Computed values

[transition-state theory on r2SCAN+rVV10] amorphous HfO2 with 6.7 OH/nm², trichloro(propyl)silane adsorbed, A = 1.19 nm², P = 10 Pa (remark: not checked against measurements; includes a rearrangement of the surface; one patch of a glass that a learned potential made): lg θ_eq for molecular adsorption at 250 °C, with no reactions considered = -6.6
[transition-state theory on optB88-vdW//r2SCAN+rVV10] bare TiN(100), trimethylgallium adsorbed on a full inhibitor layer of aniline (bound by aniline → C6H6N* + ½ H2; 4.5 per nm²), 1.78 nm² cell, gas at 10 Pa (remark: not checked against measurements; with estimated vibrations): lg θ_eq for molecular adsorption at 250 °C, with no reactions considered = -7.6